Computed values

With HSE, we obtain for a F substitutional on O adjacent to an interstitial H atom in θ-aluminium oxide (charge -1, spin 1/2, on the O site with 3 Al at a mean 1.83 Å, about C1 symmetry, nucleus: O with 4 Al at 1.80 to 1.97 Å, 1.8 Å from the atom with the most spin) (remark: this charge is never the stable one) an atomic p spin population ρp (PAW sphere) of 0.027 electrons.

Calculations on an m-phase (P21/c) HfO₂(001) capacitor with Pt(110) top and bottom electrodes shorted together (8 cation planes thick, clamped to the polar phase's lattice, twofold axis a along the polar phase's long axis, fcc Pt strained to fit the film, abrupt single-domain model) with PBEsol on r2SCAN+rVV10 geometries (remark: the same calculation in HSE06 missed its lab check; the electrode is strained by up to 6.2%; an electrode reconstructed) yield an average electron Schottky barrier of the top and bottom interfaces of 1.94 eV and a hole barrier height averaged over both interfaces of 2.11 eV.